With r2SCAN, we obtain for Ba2ScGaO5 (space group Imma) (calculated at 600 K) a lattice thermal conductivity along the a axis of 2.1 W m⁻¹ K⁻¹, a κ_ph ∥ b of 1.5 W m⁻¹ K⁻¹ and a κ_L along c of 1.8 W m⁻¹ K⁻¹.

Calculations on Cu2ZnGeTe2S2 (space group C2) (calculated at 300 K) with r2SCAN yield a lattice thermal conductivity κ_L of 6.3 W m⁻¹ K⁻¹, an isotopically pure lattice thermal conductivity of 6.5 W m⁻¹ K⁻¹, a lattice thermal conductivity of a polycrystal with 100 nm grains of 2.9 W m⁻¹ K⁻¹, a thermal diffusivity α (lattice only) of 3.7 mm²/s, a constant-volume volumetric heat capacity ρc_v of 1.72 MJ/(m³ K) and a heat-capacity-weighted anharmonic linewidth-to-frequency ratio in percent of 2.1.